Computed values

Cr2Al (space group #164) by r2SCAN => real part of the relative permittivity at 633 nm 11, imaginary part of the dielectric function at 633 nm 29
NiCuAuZn (space group Pmmm) by r2SCAN => interband ε_2 averaged over 800–2500 nm 35
YPtIn6 (space group #123) by r2SCAN => wavelength of the dip in reflectivity 690 nm, reflectance R(λ_dip) 61 %
NaSm(SeO3)(SeO4) (space group P21/c) by r2SCAN (remark: 4f levels left out) => theoretical lowest direct bandgap 4.33 eV
Cs2GeBr5F (space group #107) by r²SCAN+rVV10 shifted to the HSE06 gap => long-wavelength limit of the optical refractive index n_∞ 1.84, electronic dielectric constant 3.38, refractive index n (λ = 589 nm) 1.91, birefringence Δn at long wavelengths 0.040, 589 nm birefringence 0.041, direct optical absorption onset E_onset at 1 μm⁻¹ 2.72 eV
Ni2B (space group #70) by r2SCAN => colour parameter L* 80, CIELAB red-green coordinate a* -1, b* (CIELAB color) 5, chroma (C*_ab) 5
C6H11NO3S (space group #5) by r²SCAN+rVV10 => carbon 2p occupation number per atom 2.6, occupied C 2p band center relative to the valence band maximum -5.72 eV, hydrogen 1s occupation number per atom 0.6, occupied H 1s band center relative to the valence band maximum -5.85 eV, oxygen 2p occupation number per atom 4.6, occupied O 2p band center relative to the valence band maximum -4.23 eV
Ca2Au7Zn (space group P-4m2) by r2SCAN => absolute value of eQV_zz/h at the zinc nucleus 4.30 MHz, highest ν_NQR(Zn) 1.29 MHz
AuAsO2 (space group #5) by r²SCAN+rVV10 => energy above the hull (EAH) 155 meV atom⁻¹, atomisation energy per atom 3.95 eV per atom, calculated density 7.34 g/cm^3, formation enthalpy with spin-orbit coupling -0.795 eV per atom
Ni8RhS8 (space group Fm-3m) by r2SCAN => theoretical band gap 0.00 eV
CaLa2TiO6 (space group P21/c) by r2SCAN => compression modulus 150 GPa
La2NiPd (space group #38) by r2SCAN => bare conduction-electron plasma energy E_p 4.69 eV, lowest unscreened intraband plasma energy over electric-field directions 4.00 eV, lowest plasmon energy 11.09 eV, −Re(ε)/Im(ε) at a wavelength of 633 nm 0.20, solar absorptance of an opaque sample 42 %, visible light transmittance of a 10 nm film 27 %
InVBr3 (space group #62) by r²SCAN+U+rVV10 => mean-field transition temperature T_MF 37 K, Curie–Weiss θ -22 K, total magnon bandwidth W_mag 7.6 meV, maximum magnon propagation speed 2.1 km/s
Na2Ni2TeO6 (space group #12) by r²SCAN+U => energy above the hull (EAH) 0.0 meV atom⁻¹, calculated density 5.00 g/cm^3, formation enthalpy with spin-orbit coupling -1.543 eV per atom
TeI4 (space group P-1) by r²SCAN+rVV10 => energy above the hull (EAH) 0.0 meV atom⁻¹, atomisation energy per atom 1.79 eV per atom, calculated density 5.08 g/cm^3, formation enthalpy with spin-orbit coupling -0.122 eV per atom; vs experimental value: TeI4 (orthorhombic, Pnma): density = 5.145 g/cm³ (X-ray density, X-ray diffraction); TeI4 (phase not stated): formation enthalpy = -45.18 kJ/mol (298.15 K, vapour pressure)
C10H18Cl4N4O2W (space group #15) by r²SCAN+rVV10 => energy above the hull (EAH) 307 meV atom⁻¹, atomisation energy per atom 4.35 eV per atom, calculated density 2.12 g/cm^3, formation enthalpy with spin-orbit coupling -0.308 eV per atom